{"compound": "α-cristobalite SiO2(101) with 4.9 single silanols per nm²", "system": "band of the bend of OH bonded to Si (mixed with the Si-O stretch of OH bonded to Si; motion of the slab's own bonds; the lower in wavenumber of 2 such; one mode per cell) at the reacting site after the step O-HfBr3* + H2O → O-HfBr2(OH)* + HBr (earlier: HfBr4 binds at O-H and loses Br as HBr), 1.6 nm² cell", "method": "PBEsol", "remark": "not checked against measurements; the product may have lower forms", "per-cell infrared absorption intensity for light polarized normal to the surface [km/mol]": 20}